| formula | space group | theory | remark | enthalpy of formation [eV/atom] | experimental value |
|---|---|---|---|---|---|
| CoPtNi | P3m1 | SevenNet-0 (machine-learned potential) | - | 0.05 | - |
| tetragonal CaTiO3 perovskite | - | r2SCAN | - | -3.47 | CaTiO3 (Pnma): formation enthalpy = -1660.6 kJ/mol (298 K) |
| BaCu | P6_3/mmc | LDA | doubtful: it includes the strain energy of another functional's geometry | 0.09 | - |
| Al5In3P4As4 | P1 | r2SCAN | - | -0.55 | - |